Computed values

Si0.5Ge0.5(100)-(2×1):H with one H per dimer atom, C atom (in CH3; bonded to 3 H, and to Si of the surface) of reacted ZnMe2 (split into CH3Zn (on Ge) and CH3 (on Si)), 0.82 nm⁻² coverage | r2SCAN ΔSCF on r2SCAN+rVV10 geometries (remark: not checked against measurements; one random arrangement of the alloy; other products may be lower) | core-level C 1s binding-energy shift (relative to C bonded to 3 H and Zn in gaseous ZnMe2) -0.59 eV | initial-state part of the C 1s shift (relative to C bonded to 3 H and Zn in gaseous ZnMe2) 1.28 eV | final-state (screening) part of the C 1s shift (relative to C bonded to 3 H and Zn in gaseous ZnMe2) -1.87 eV
adsorbate-free 4H-SiC(11-20) surface, C atom (bonded to 2 H, O and C) of intact adsorbed EtOH, 0.93 nm⁻² coverage | PBEsol ΔSCF on r2SCAN+rVV10 geometries (remark: not checked against measurements; at best metastable, as a reacted form is lower; less sure, as electrons probably drifted into a level that the hole pulls down) | core-level C 1s binding-energy shift relative to C bonded to 2 H, O and C in gaseous EtOH -0.19 eV
clean (110)-oriented In0.5Ga0.5As surface, C atom (bonded to 3 H and C; one of 2 alike) of intact adsorbed acetylacetone (enol), 0.69 nm⁻² coverage | PBEsol ΔSCF on r2SCAN+rVV10 geometries (remark: not checked against measurements; the alloy is an ordered stand-in; less sure, as electrons probably drifted into a level that the hole pulls down) | C 1s BE shift relative to the free Hacac molecule (C bonded to 3 H and C), 2-atom average -0.78 eV
clean anatase TiO2(101) surface, C atom (bonded to H and 2 C) of intact adsorbed hexafluoroacetylacetone (enol), 0.86 nm⁻² coverage | r2SCAN ΔSCF on r2SCAN+rVV10 geometries (remark: not checked against measurements; at best metastable, as a reacted form is lower) | shift in carbon 1s binding energy from that of carbon bonded to hydrogen and 2 carbon atoms in hexafluoroacetylacetone vapour -2.02 eV | initial-state part of the C 1s shift (relative to C bonded to H and 2 C in gaseous Hhfac) -0.38 eV | final-state (screening) part of the C 1s shift (relative to C bonded to H and 2 C in gaseous Hhfac) -1.64 eV
bare Mo(110), C atom (bonded to 3 H and C; one of 2 alike) of intact adsorbed Hf(MeCp)2Me(OMe), coverage 0.65 per nm² | RPBE ΔSCF on r2SCAN+rVV10 geometries (remark: not checked against measurements; partly dissociated, with a bond stretched by over 18%; at best metastable, as a reacted form is lower) | core-level C 1s binding-energy shift (relative to C bonded to 3 H and C in gaseous Hf(MeCp)2Me(OMe), after adding the adsorbate-free surface's work function) -0.92 eV
HfO2(-111) (monoclinic, hydroxylated, 2.3 terminal OH nm⁻² + 2.3 bridging OH nm⁻²), C atom (in C4FeO4; bonded to O and Fe; one of 4 alike) of the adsorbed product of the step Fe(CO)5 → Fe(CO)4* + CO, 0.76 nm⁻² coverage | HSE06 ΔSCF on r2SCAN+rVV10 geometries (remark: not checked against measurements; the product may have lower forms; less sure, as electrons probably drifted into a level that the hole pulls down) | core-level C 1s binding-energy shift (relative to C bonded to O and Fe in gaseous Fe(CO)5, a mean over 5 such atoms) -1.74 eV
4H-SiC with SiO2 films on its polar faces, C atom (bonded to 4 Si at 1.91 to 1.94 Å; 3.1 Å from the defect's centre; 0.5 Å into the 4H-SiC from the interface at the C face (000-1) of 4H-SiC) at a C dangling bond (backed by three Si) with N in place of the C (charge 0; 0.9 Å into the 4H-SiC from the interface at the C face (000-1) of 4H-SiC) in a stack | HSE06 ΔSCF (remark: atoms' shifts narrowly missed their lab check; one small model of the interface) | C 1s core-level shift relative to the mean binding energy inside defect-free 4H-SiC 0.69 eV
pristine Pt(111), C atom (bonded to 2 H, O and C) of intact adsorbed EtOH, 0.94 nm⁻² coverage | PBEsol ΔSCF on r2SCAN+rVV10 geometries (remark: not checked against measurements) | core-level C 1s binding-energy shift (relative to C bonded to 2 H, O and C in gaseous EtOH, after adding the adsorbate-free surface's work function) -0.88 eV
bare Al(111), C atom (bonded to 3 H and N; one of 8 alike) of intact adsorbed Hf(NMe2)4, coverage 0.91 per nm² | PBEsol ΔSCF on r2SCAN+rVV10 geometries (remark: not checked against measurements; the hole is probably overscreened in this small cell) | core-level C 1s binding-energy shift (relative to C bonded to 3 H and N in gaseous Hf(NMe2)4, a mean over 8 such atoms, after adding the adsorbate-free surface's work function) -1.04 eV
Si(100)-(2×1) with one OH and one H coadsorbed on each dimer in a non-alternating arrangement along the row, C atom (in a molecule with no bond to the surface; bonded to H and 2 C; one of 4 alike) of intact adsorbed benzotriazole, 0.85 nm⁻² coverage | HSE06 ΔSCF on r2SCAN+rVV10 geometries (remark: not checked against measurements; the surface is metastable, as it has a lower form) | core-level C 1s binding-energy shift (relative to C bonded to H and 2 C in gaseous benzotriazole, a mean over 4 such atoms) -0.61 eV
(2×1)-reconstructed Ge(100) surface with each dimer atom capped by one H, C atom (in CH3; bonded to 3 H, and to Ge of the surface) of the adsorbed product of the step Ge-H* + AlMe2(OiPr) → Ge-Me* + AlHMe(OiPr), 0.78 nm⁻² coverage | HSE06 ΔSCF on r2SCAN+rVV10 geometries (remark: not checked against measurements; the product may have lower forms) | C 1s binding energy shift relative to C bonded to 3 H and Al in gas-phase AlMe2(OiPr) -0.96 eV
pristine wurtzite ZnO(10-10), C atom (in C4H10N; bonded to 2 H, N and C; one of 2 alike) of the adsorbed product of the step SiH2(NEt2)2 → SiH2(NEt2)* + NEt2*, 0.75 nm⁻² coverage | r2SCAN ΔSCF on r2SCAN+rVV10 geometries (remark: not checked against measurements; the product may have lower forms) | C 1s CLS relative to the free SiH2(NEt2)2 molecule, C bound to 2 H, N and C -0.97 eV | initial-state part of the C 1s shift (relative to C bonded to 2 H, N and C in gaseous SiH2(NEt2)2) 0.35 eV | final-state (screening) part of the C 1s shift (relative to C bonded to 2 H, N and C in gaseous SiH2(NEt2)2) -1.32 eV
hydroxylated (0001) surface of α-Al2O3 with OH coverages of 5.1 nm⁻² (terminal) and 5.1 nm⁻² (bridging), C atom (in C6H8N, which has no bond to the surface; bonded to 2 C and N) of reacted aniline (turned into C6H8N (with H from the slab, with no bond to the surface)), 0.73 nm⁻² coverage | HSE06 ΔSCF on r2SCAN+rVV10 geometries (remark: not checked against measurements; other products may be lower) | C 1s binding energy minus that of C attached to N and 2 C in gas-phase C₆H₅NH₂ 0.97 eV
0.25 ML O(fcc)/Ir(111)-(2×2), C atom (bonded to 3 H and Al) of intact adsorbed AlMeCl2, 0.98 nm⁻² coverage | PBEsol ΔSCF on r2SCAN+rVV10 geometries (remark: not checked against measurements; at best metastable, as a reacted form is lower) | core-level C 1s binding-energy shift (relative to C bonded to 3 H and Al in gaseous AlMeCl2, after adding the adsorbate-free surface's work function) -1.86 eV
pristine Co(0001), C atom (bonded to H and 2 C, and to 2 Co of the surface) of intact adsorbed CoCp2, 1.19 nm⁻² coverage | PBEsol ΔSCF on r2SCAN+rVV10 geometries (remark: not checked against measurements; partly dissociated, with a bond stretched by over 18%; at best metastable, as a reacted form is lower) | XPS chemical shift of C 1s vs. C bonded to 4 H in CH4(g) (adsorbate-free surface work function added) -1.10 eV
clean (10-10) surface of β-Si3N4, C atom (in C5H7O2; bonded to O and 2 C; one of 2 alike) of reacted acetylacetone (enol) (split into C5H7O2 (on Si) and H (on N)), 0.76 nm⁻² coverage | PBEsol ΔSCF on r2SCAN+rVV10 geometries (remark: not checked against measurements; other products may be lower; less sure, as electrons probably drifted into a level that the hole pulls down) | core-level C 1s binding-energy shift relative to C bonded to O and 2 C in gaseous Hacac, C-O 1.25 Å, C-C 1.43 to 1.50 Å -0.63 eV
clean (110)-oriented GaAs surface, C atom (bonded to 3 H and N; one of 8 alike) of intact adsorbed Hf(NMe2)4, 0.74 nm⁻² coverage | HSE06 ΔSCF on r2SCAN+rVV10 geometries (remark: not checked against measurements) | carbon 1s core-electron binding-energy shift relative to C bonded to 3 H and N in gaseous Hf(NMe2)4, averaged over 8 such atoms -0.18 eV
amorphous SiO2 with 4.1 F atoms/nm², C atom (bonded to 3 H and C) of intact adsorbed BuPO3H2, 0.69 nm⁻² coverage | PBEsol ΔSCF on r2SCAN+rVV10 geometries (remark: not checked against measurements; one small patch, and a learned potential made the glass; the surface is metastable, as it has a lower form) | core-level C 1s binding-energy shift (relative to C bonded to 3 H and C in gaseous BuPO3H2) -0.07 eV
bare Rh(111), C atom (bonded to N and 3 C) of intact adsorbed tBuNH2, coverage 1.01 per nm² | RPBE ΔSCF on r2SCAN+rVV10 geometries (remark: not checked against measurements; the hole is probably overscreened in this small cell) | core-level C 1s binding-energy shift (relative to C bonded to N and 3 C in gaseous tBuNH2, after adding the adsorbate-free surface's work function) -0.17 eV
clean (100)-oriented MgO surface, C atom (in a molecule with no bond to the surface; bonded to 3 H and C; one of 2 alike) of intact adsorbed Ru(EtCp)2, 0.71 nm⁻² coverage | HSE06 ΔSCF on r2SCAN+rVV10 geometries (remark: not checked against measurements) | core-level C 1s binding-energy shift (relative to C bonded to 3 H and C in gaseous Ru(EtCp)2) -0.78 eV
C (Fd-3m), Ge on C's site next to N on C's site, charge +1, atom: C with 1 N at 1.52 Å and 3 C at 1.52 to 1.56 Å, 1.5 Å from the defect | r2SCAN ΔSCF (remark: such values missed their lab check; one k-point can split like atoms by about 0.3 eV) | binding-energy shift of the C 1s photoemission peak from its position in the defect-free material 2.21 eV | initial-state contribution to the C 1s core-level shift relative to the perfect crystal 2.25 eV | final-state relaxation contribution to the C 1s BE shift from the perfect-lattice value -0.04 eV
bare Cu(111), C atom (bonded to H and 2 C, and to Cu of the surface; one of 2 alike) of intact adsorbed tricarbonyl(1,3-cyclohexadiene)ruthenium, coverage 1.14 per nm² | PBEsol ΔSCF on r2SCAN+rVV10 geometries (remark: not checked against measurements; partly dissociated, with a bond stretched by over 18%; at best metastable, as a reacted form is lower) | core-level C 1s binding-energy shift (relative to C bonded to H, 2 C and Ru in gaseous Ru(chd)(CO)3, a mean over 2 such atoms, after adding the adsorbate-free surface's work function) -1.89 eV
bare Ta(110), C atom (bonded to 3 H and Si, and to Ta of the surface) of intact adsorbed SiMe3(NHSiMe3), coverage 0.81 per nm² | PBEsol ΔSCF on r2SCAN+rVV10 geometries (remark: not checked against measurements) | core-level C 1s binding-energy shift (relative to C bonded to 3 H and Si in gaseous SiMe3(NHSiMe3), after adding the adsorbate-free surface's work function) -0.68 eV
bare NiSi(010), in the setting Pnma, whose b is the shortest axis, C atom (bonded to 2 C and N; one of 2 alike) of intact adsorbed benzotriazole, coverage 0.89 per nm² | PBEsol ΔSCF on r2SCAN+rVV10 geometries (remark: not checked against measurements; the thin slab distorts; the surface is metastable, as it has a lower form) | core-level C 1s binding-energy shift (relative to C bonded to N and 2 C in gaseous benzotriazole, a mean over 2 such atoms, after adding the adsorbate-free surface's work function) -1.25 eV
OH-terminated amorphous Ta2O5 (4.7 OH nm⁻²), C atom (in C8H20N2OTa; bonded to 2 H, N and C; C-N 1.46 Å, C-C 1.52 Å) of the adsorbed product of the step O-Ta(NtBu)(NEt2)2* + H2O → O-Ta(NtBu)(NEt2)(OH)* + HNEt2 (earlier: Ta(NtBu)(NEt2)3 binds at O-H and loses NEt2 as HNEt2), 0.79 nm⁻² coverage | r2SCAN ΔSCF on r2SCAN+rVV10 geometries (remark: not checked against measurements; one small patch, and a learned potential made the glass; the surface is metastable, as it has a lower form; the product may have lower forms) | core-level C 1s binding-energy shift (relative to C bonded to 2 H, N and C in gaseous Ta(NtBu)(NEt2)3, a mean over 6 such atoms) -0.73 eV | initial-state part of the C 1s shift (relative to C bonded to 2 H, N and C in gaseous Ta(NtBu)(NEt2)3, a mean over 6 such atoms) 0.06 eV | final-state (screening) part of the C 1s shift (relative to C bonded to 2 H, N and C in gaseous Ta(NtBu)(NEt2)3, a mean over 6 such atoms) -0.79 eV
hydroxylated monoclinic ZrO2(-111), with 4.5 bridging OH per nm², C atom (bonded to 3 H and C) of intact adsorbed BuPO3H2, coverage 0.75 per nm² | HSE06 ΔSCF on r2SCAN+rVV10 geometries (remark: not checked against measurements; at best metastable, as a reacted form is lower) | core-level C 1s binding-energy shift (relative to C bonded to 3 H and C in gaseous BuPO3H2) -0.48 eV
bare TiN(100), C atom (in C5H5; bonded to H and 2 C; C-C 1.39 to 1.43 Å; one of 2 alike) of reacted NiCp2 (split into C5H5Ni (on N) and C5H5 (on Ti)), coverage 0.86 per nm² | RPBE ΔSCF on r2SCAN+rVV10 geometries (remark: not checked against measurements; other products may be lower) | XPS chemical shift of C 1s vs. C bonded to 4 H in CH4(g) (adsorbate-free surface work function added) -4.38 eV
OH-terminated amorphous InGaZnO4 (6.9 OH nm⁻²), C atom (in C12H33HfN4; bonded to 3 H and N; one of 4 alike) of reacted Hf(NEtMe)4 (turned into C12H33HfN4 (with H from the slab, on Ga and O)), 0.43 nm⁻² coverage | PBEsol ΔSCF on r2SCAN+rVV10 geometries (remark: not checked against measurements; one small patch, and a learned potential made the glass; the surface is metastable, as it has a lower form; other products may be lower) | C 1s binding-energy shift relative to gas-phase Hf(NEtMe)4 (C bonded to 3 H and N), averaged over 4 atoms of this kind -0.75 eV
(10-10) surface of GaN with one NH2 group bound to each outermost gallium atom and one hydrogen atom to each outermost nitrogen atom, C atom (in C5H7O2, which has no bond to the surface; bonded to O and 2 C; one of 2 alike) of reacted acetylacetone (enol) (split into C5H7O2 (with no bond to the surface) and H (on N)), 1.01 nm⁻² coverage | HSE06 ΔSCF on r2SCAN+rVV10 geometries (remark: not checked against measurements; other products may be lower) | core-level C 1s binding-energy shift relative to C bonded to O and 2 C in gaseous Hacac, C-O 1.25 Å, C-C 1.43 to 1.50 Å -2.05 eV
(10-10) surface of AlN with one OH group bound to each outermost aluminum atom and one hydrogen atom to each outermost nitrogen atom, C atom (in C6H18N3Ti; bonded to 3 H and N; one of 6 alike) of the adsorbed product of the step O-H* + Ti(NMe2)4 → O-Ti(NMe2)3* + HNMe2, 1.08 nm⁻² coverage | PBEsol ΔSCF on r2SCAN+rVV10 geometries (remark: not checked against measurements; the surface is metastable, as it has a lower form; the product may have lower forms) | C 1s BE shift, ref. C bonded to 3 H and N in gaseous Ti(NMe2)4, averaged over 8 such atoms -0.23 eV